Simulation summary

Sn substituting for Si in Y2Pd5Si2 in P4/mmm (1 in 8) was studied in PET-OMAD-S (machine-learned potential), where its substitution energy equals 1.29 eV.
NiCu2Zn3 in P-3m1 was studied in r2SCAN-L, where its electronic density of states near the Fermi level (within about 0.4 eV) equals 0.349 states/eV per atom.